At the r2SCAN level, tetragonal barium iridium oxide (Ba₂IrO₄) [I4/mmm, tetragonal] (remark: has imaginary modes; may be too low, without LO-TO splitting) shows a max. phonon frequency of 718 cm⁻¹. At the r2SCAN+rVV10 level, MnTa2S6 [C2/m] (at 600 K) shows a phonon frequency below which 50% of the heat is carried of 51 cm⁻¹ and a phonon frequency below which 90% of the heat is carried of 121 cm⁻¹.